First-principles data

crystal  symmetry  method  result
monoclinic strontium pyroarsenate (Sr$_2$As$_2$O$_7$)  C2/m, #12  HSE06  calculated least direct gap 5.64 eV
tetragonal Mg$_2$CuLi$_3$Se$_4$  I$\bar{4}$2m, #121  HSE06  calculated least direct gap 2.86 eV; density 3.60 g/cm³